Computed values

crystal; symmetry; case; method; remark; result
CoRuSi₂; P2₁; -; GGA-PBE; -; "density of states within about 0.2 eV of the Fermi level 0.562 states/eV per atom; spin polarisation near the Fermi level -12.03 %; largest spin moment on one atom 0.564 μB"
TiCr3Al2C2; P3m1; +3% uniaxial strain along [11-20]; AM05; -; density of states within about 0.2 eV of the Fermi level 0.609 states/eV per atom
CaInAs; P63/mmc; on the lattice of CaAgAs; GGA-PBEsol; doubtful; density of states within about 0.2 eV of the Fermi level 0.489 states/eV per atom
beta-molybdenum digermanide; -; +1% biaxial strain in the (001) plane; GGA-PBEsol; -; "density of states within about 0.2 eV of the Fermi level 0.222 states/eV per atom; mean Fermi velocity 3.900 10⁵ m/s; energy relative to the unstrained cell 3.486 meV/atom; mean in-plane stress, positive in tension 3.891 GPa"
Nb₄CO₃; Pmmm; on the lattice of Nb4CN3; GGA-PBE; doubtful: the k-mesh, or the interpolation on it, may be too coarse; density of states within about 0.2 eV of the Fermi level 0.515 states/eV per atom
W₂Ta; Fmmm; -; GGA-PBEsol; -; "density of states within about 0.2 eV of the Fermi level 0.461 states/eV per atom; mean Fermi velocity 7.594 10⁵ m/s"
gallium(III) telluride; -; atomically thin sheet, on the lattice of In2Te3; optB88-vdW; -; density of states within about 0.2 eV of the Fermi level 0.722 states/eV per atom
α-manganese telluride; P6₃/mmc; +1% uniaxial strain along [1-100]; GGA-PBE; doubtful; density of states within about 0.2 eV of the Fermi level 0.166 states/eV per atom